DFT results

crystal & space group & theory & remark & result \\
\hline
Mg$_3$GaN & Pm$\bar{3}$m & r²SCAN & - & plasma frequency 5.02 eV; rms Fermi velocity 7.43 ×10⁵ m/s; resistivity times mean free path 15.1 ×10⁻¹⁶ Ω m² \\
Sc$_4$CoAu & C2/c & r²SCAN & - & resistivity times mean free path along worst axis 28.9 ×10⁻¹⁶ Ω m² \\
EuHg$_3$ & P6$_3$/mmc & r²SCAN & metallic, and in good metals electrons carry most of the heat & bulk over shear modulus 3.22; longitudinal sound speed 2.22 km/s; transverse sound speed 1.04 km/s; mean sound speed 1.17 km/s; Debye temperature 118 K; minimum lattice thermal conductivity 0.27 W/(m K) \\
Nb$_3$Zn$_2$N & P4$_1$32 & r²SCAN & - & interband ε2 (0.5 eV) 58; interband ε2 (0.75 eV) 39; interband ε2 (1 eV) 38; interband ε2 (1.25 eV) 35; interband ε2 (1.5 eV) 34; interband ε2 (2 eV) 28 \\